First-principles data

BN in F-43m, Mg on B's site next to interstitial H, charge -1, spin 1/2, about C3v symmetry
functional: PBEsol on HSE06 geometries
remark: this charge is never the stable one
net spin on all the B atoms: 0.16 electrons
net spin on all the H atoms: 0.45 electrons
net spin on all the Mg atoms: 0.02 electrons
net spin on all the N atoms: 0.38 electrons